DFT results

Formula  Symmetry  System  Functional  Remark  Result
Cu₁₀Te₄S₁₃  Cm  substitutional Mg on the Cu site (Mg_Cu), site multiplicity 4, Wyckoff letter b, coordinates 0.21, 0.25, 0.5  r2SCAN with HSE06 band edges  further charges may be stable  charge-state transition level (+/0) referenced to the VBM 1.18 eV; charge-state transition level (+/0) under the CBM 0.07 eV
GaN  -  B–C complex (B_Ga–C_Ga)  HSE06 hybrid DFT  -  binding energy of the complex (E_F at the VBM, positive means attraction) 0.99 eV; binding energy of the complex (E_F at midgap, positive means attraction) 0.61 eV; binding energy of the complex (E_F at the CBM, positive means attraction) 0.61 eV; binding energy of the complex (neutral pair from neutral constituents, positive means attraction) 0.61 eV